formula & space group & method & result \\
\hline
SSbSc₂ & R-3m & r2SCAN & plasma frequency 3.87 eV; RMS Fermi velocity 5.08 ×10⁵ m/s; ρ·λ 17.2 ×10⁻¹⁶ Ω m²; lowest free-carrier plasma energy 3.04 eV; maximum plasma energy ħω_p 4.23 eV; ρλ product along the best axis 14.6 ×10⁻¹⁶ Ω m² \\
Ag2CuPS4 & I-4 & r2SCAN & Pugh's ratio B/G 4.87; longitudinal acoustic velocity 4.32 km/s; transverse acoustic velocity 1.73 km/s; average speed of sound 1.96 km/s; Debye temp. 216 K; κ_ph,min 0.59 W m⁻¹ K⁻¹ \\
EuI₆K₂Li & Fm-3m & r2SCAN+rVV10 & μ_0M_s 0.17 T; spin polarization at the Fermi level 73 % \\
CdDy₄Rh & F-43m & r2SCAN & L* value 78; CIELAB red-green coordinate a* -3; b* -4; metric chroma C*_ab 5 \\
BaCoGeZn₂ & P4/mmm & r2SCAN & atomic volume 20.7 A^3/atom \\
MgRuGe2 & Cmcm & r2SCAN & reflectivity at 450 nm 47 %; reflectivity at 550 nm 48 %; reflectivity at 633 nm 47 %; reflectivity at 650 nm 46 % \\
In₂Mo₁₅Se₁₉ & R-3c & r2SCAN & Se 4p-band center vs. E_F (occupied states) -3.17 eV \\
C₆H₃Br₃N₂ & Pca2₁ & r2SCAN+rVV10 shifted to the HSE06 gap & refractive index n along [100] at λ = 589 nm 1.73; refractive index along the b axis at 589 nm 1.90; refractive index for 589 nm light polarised parallel to the c-axis 1.90 \\
LaNiAuSi2 & I-4m2 & r2SCAN & La 5d orbital occupancy per atom 2.3; La 5d-band center vs. E_F (occupied states) -2.84 eV; La 4f orbital occupancy per atom 0.2; La 4f-band center vs. E_F (occupied states) -2.18 eV; Ni 3d orbital occupancy per atom 8.9; Ni 3d-band center vs. E_F (occupied states) -1.66 eV \\
Au₄CaMgY₂ & R-3m & r2SCAN & closest Mg–Au contact distance 2.94 Å; closest Y–Au contact distance 2.95 Å; closest Ca–Au contact distance 3.05 Å \\
In₂Pd₂Sr & Pnma & r2SCAN & plasma frequency 3.95 eV; RMS Fermi velocity 5.41 ×10⁵ m/s; ρ·λ 18.3 ×10⁻¹⁶ Ω m²; lowest free-carrier plasma energy 2.84 eV; maximum plasma energy ħω_p 5.24 eV; ρλ product along the best axis 10.5 ×10⁻¹⁶ Ω m² \\
AgBr₈Tl₂U & P2/m & r2SCAN+U & abs(m_spin) on U (SOC) 1.16 μ_B \\